* cubic rubidium hexachlorotechnetate (No. 225): HSE06 computed band gap 3.13 eV